Simulation summary

r2SCAN+rVV10 run on (2×1) Si0.5Ge0.5(100) with one hydrogen atom chemisorbed on each atom of the surface dimers, etch step (*Ge)2(*SiH)Ge• + FNO(g) → (*Ge)2(*SiH)GeF + NO(g) (the dangling bond taking F from FNO), lateral cell size: 1.22 nm² (remark: one random arrangement of the alloy) finished: post-reaction outward dipole of the simulation cell minus that of the pre-reaction surface (any gas-phase product excluded) = -0.21 e Å
r2SCAN+rVV10 run on α-cristobalite SiO2(101) at a hydroxyl coverage of 4.9 nm⁻² (one OH per silanol Si), reaction O-H* + GeF4 → O-GeF3* + HF (first ligand exchange), computational cell spanning 1.63 nm^2 (remark: the saddle covers only part of the step) finished: Δμz per cell at the TS relative to the surface before reaction (z along the outward normal) = -0.63 e Å
r2SCAN+rVV10 run on (0001)-oriented beta-Si3N4 with surface concentrations of 6.0 NH2/nm2 and 6.0 NH/nm2, reaction Al-N-H* + AlMe3 → Al-N-AlMe2* + CH4 (next cycle's ligand exchange; following N-H* + AlMe3 → N-AlMe2* + CH4 and then N-AlMe2* + NH3 → N-AlMe(NH2)* + CH4 and then N-AlMe(NH2)* + NH3 → N-Al(NH2)2* + CH4; the grafted Al is bonded to one N and two NH2 of the surface), computational cell spanning 1.50 nm^2 (remark: other bonds change too) finished: Δμz per cell at the TS relative to the surface before reaction (z along the outward normal) = -0.38 e Å, E_HOMO − E_vac of the slab after the reaction step with any gaseous product removed = -4.96 eV, E_LUMO − E_vac of the slab after reaction, with any gaseous byproduct removed = -1.08 eV, post-step minus pre-step surface dipole moment per cell (outward positive, any released gas excluded) = -0.44 e Å
r2SCAN+rVV10 run on Si(100)-(2×1), with one H on each dimer atom, etch step (*Si)2(*SiH)SiH + F2(g) → (*Si)(*SiH)SiHF + *SiF (F2 breaking the Si-Si back bond; doped with P; P in place of a subsurface Si, two bonds from the site), 1.18 nm² cell (remark: for very heavy doping, and the dopant's effect is uncertain by about 0.1 eV) finished: post-reaction outward dipole of the simulation cell minus that of the pre-reaction surface (any gas-phase product excluded) = -0.16 e Å
r2SCAN+rVV10 run on Ge(110) with a monolayer of H (one on each outermost Ge atom), etch step (*Ge)(*GeH)2Ge• + CH3Cl(g) → (*Ge)(*GeH)2GeCl + CH3(g) (the dangling bond taking Cl from CH3Cl), lateral cell size: 1.36 nm² finished: transition-state shift in the cell's outward dipole moment, referenced to the surface before the step = 0.12 e Å, charge q on the reacting Ge at the TS geometry by Hirshfeld partitioning = 0.06 e, charge q on the reacting C at the TS geometry by Hirshfeld partitioning = -0.09 e, charge q on the reacting Cl at the TS geometry by Hirshfeld partitioning = -0.08 e, post-reaction outward dipole of the simulation cell minus that of the pre-reaction surface (any gas-phase product excluded) = -0.15 e Å
r2SCAN+rVV10 run on hydroxylated HfO2(-111) of the monoclinic phase, with 2.3 terminal and 2.3 bridging OH groups per nm², reaction O-ZrCl3* + H2O → O-ZrCl2(OH)* + HCl (co-reactant's ligand exchange; following O-H* + ZrCl4 → O-ZrCl3* + HCl; the grafted Zr is bonded to two O and one OH of the surface), computational cell spanning 1.31 nm^2 finished: post-step minus pre-step surface dipole moment per cell (outward positive, any released gas excluded) = 0.50 e Å
r2SCAN+rVV10 run on (11-20) surface of AlN, otherwise clean, reaction H2O(g) + Cl* → OH* + HCl(g) (exchange with a surface group; the molecule's H atom bonds to the surface group's Cl atom, and the rest of the molecule stays on the surface) at a surface Al atom, an adjacent nitrogen terminated by hydrogen, lateral cell area 1.07 nm² finished: post-step minus pre-step surface dipole moment per cell (outward positive, any released gas excluded) = 0.10 e Å